First-principles data

In6AlP7 (I-4m2) (+1.5% biaxial strain in the (001) plane) was studied in LDA, where its hole mass (harmonic mean over directions) equals 0.163 m_e, its energy relative to the unstrained cell equals 3.134 meV/atom and its mean in-plane stress, positive in tension equals 1.391 GPa. Within vdW-DF-cx, monoclinic MgZn5O6 (Cm) (+2.4% biaxial strain in the (001) plane) is found to have a hole mass (harmonic mean over directions) of 0.596 m_e, an energy relative to the unstrained cell of 7.226 meV/atom and a mean in-plane stress, positive in tension of 3.944 GPa. Within SCAN, tetragonal Ca2ZrTiO6 (P4mm) (remark: doubtful) is found to have a hole mass (harmonic mean over directions) of 1.508 m_e. Within rev-vdW-DF2, hexagonal GaB5N6 (P-62m) (-0.8% biaxial strain in the (11-20) plane) is found to have a hole mass (harmonic mean over directions) of 0.917 m_e, an energy relative to the unstrained cell of 1.521 meV/atom and a mean in-plane stress, positive in tension of -2.958 GPa. Within PBE+D3(BJ), LiInO2 (P4/nmm) (remark: doubtful) is found to have a hole mass (harmonic mean over directions) of 2.634 m_e. monoclinic Pb5SnS4Se2 (C2/m) (-3% uniaxial strain along [010]) was studied in r2SCAN (remark: doubtful: the gap is so narrow that the bands may be inverted), where its hole mass (harmonic mean over directions) equals 0.133 m_e. rhombohedral PbAl2B2O7 (R32) was studied in PBEsol, where its hole mass (harmonic mean over directions) equals 2.991 m_e. cubic strontium tin oxide (Pm-3m) was studied in PBE (remark: doubtful), where its hole mass (harmonic mean over directions) equals 1.020 m_e. Within PBE, tetragonal Tl2InSbS4 (P-42m) is found to have a hole mass (harmonic mean over directions) of 0.647 m_e and an energy relative to the I-42m order of 0.397 meV/atom. Within PBE, orthorhombic Si2CO6 (C222) (remark: doubtful) is found to have a hole mass (harmonic mean over directions) of 2.507 m_e. monoclinic SnGe3Se4 (Pm) was studied in GLLB-SC, where its hole mass (harmonic mean over directions) equals 0.401 m_e. Within PBEsol, orthorhombic Si2GeO6 (C222) (+2% uniaxial strain along [100], other dimensions held) (remark: doubtful) is found to have a hole mass (harmonic mean over directions) of 2.829 m_e and an energy relative to the unstrained cell of 3.069 meV/atom. tetragonal Mg2ZrTiO6 (P4mm) was studied in PBEsol (remark: doubtful), where its hole mass (harmonic mean over directions) equals 2.005 m_e. Within PBE, SnSi3O8 (Fmm2) (at 4 GPa) (remark: doubtful) is found to have a hole mass (harmonic mean over directions) of 2.070 m_e. tetragonal GeZrO4 (P-4m2) was studied in r2SCAN (remark: doubtful), where its hole mass (harmonic mean over directions) equals 1.532 m_e. orthorhombic Pb2HfTiO6 (Pmm2) (+2.4% biaxial strain in the (100) plane) was studied in PBE (remark: doubtful), where its hole mass (harmonic mean over directions) equals 0.594 m_e. Within r²SCAN+D4, MgLa2O4 (I4/mmm) (+1.5% shear strain between [110] and [001]) (remark: doubtful) is found to have a hole mass (harmonic mean over directions) of 1.742 m_e. trigonal W4SeTe7 (P3m1) was studied in rev-vdW-DF2, where its hole mass (harmonic mean over directions) equals 1.359 m_e. trigonal SbPbBiO6 (P312) was studied in optB86b-vdW, where its hole mass (harmonic mean over directions) equals 0.706 m_e. cubic SrTiO3 (Pm-3m) (-1.5% uniaxial strain along [111]) was studied in PBEsol, where its hole mass (harmonic mean over directions) equals 1.148 m_e, its energy relative to the unstrained cell equals 2.503 meV/atom and its uniaxial stress, positive in tension equals -4.323 GPa. rutile nickel difluoride (P42/mnm) (+1.6% biaxial strain in the (001) plane) was studied in r2SCAN (remark: doubtful), where its hole mass (harmonic mean over directions) equals 6.380 m_e. Within PBE+D3(BJ), rhombohedral CdZnSi2O6 (R3) (+4.5% biaxial strain in the (0001) plane) (remark: doubtful) is found to have a hole mass (harmonic mean over directions) of 2.052 m_e. BiLuO3 (P3m1) was studied in WC, where its hole mass (harmonic mean over directions) equals 0.555 m_e. h-BN (P63/mmc) (-1.5% biaxial strain in the (0001) plane) was studied in vdW-DF (remark: doubtful), where its hole mass (harmonic mean over directions) equals 1.150 m_e. Within PBEsol+U, cubic BaCaTi2O6 (Fm-3m) (remark: doubtful) is found to have a hole mass (harmonic mean over directions) of 1.116 m_e. Zr3Si3N8 (R3) was studied in PBEsol, where its hole mass (harmonic mean over directions) equals 1.494 m_e. LiNbO3-type zinc metagermanate (R3c) (+2% biaxial strain in the (10-10) plane) was studied in PBEsol, where its hole mass (harmonic mean over directions) equals 2.260 m_e, its energy relative to the unstrained cell equals 7.534 meV/atom and its mean in-plane stress, positive in tension equals 6.811 GPa. Within LDA+U, rhodochrosite (manganese(II) carbonate) (-1% biaxial strain in the (10-10) plane) (remark: doubtful) is found to have a hole mass (harmonic mean over directions) of 2.144 m_e. Within r2SCAN, Ti2Si3C5 (P3m1) (remark: doubtful) is found to have a hole mass (harmonic mean over directions) of 0.899 m_e. Within PBEsol, hexagonal BaGaBO3Cl2 (P63/m) (remark: doubtful) is found to have a hole mass (harmonic mean over directions) of 1.231 m_e. A sheet of Ga2Te2ClI (+0.75% biaxial strain in its plane) was studied in PW91, where its hole mass (harmonic mean over directions) equals 0.401 m_e. tetragonal lead zirconate titanate 50/50 (P4/mmm) was studied in RPBE, where its hole mass (harmonic mean over directions) equals 1.740 m_e.